Calculated properties

IrNi2MgB in P4/mmm / PET-OMat-S (machine-learned potential) / ΔHf: -0.33 eV atom⁻¹
Zr3LuN4 in Cmmm, no. 65 / WC (remark: doubtful: it includes the strain energy of another functional's geometry) / ΔHf: -1.95 eV atom⁻¹